According to PET-OMAD-S (machine-learned potential), HgGeNAs (P3m1) has a formation energy from the elements of 0.35 eV per atom.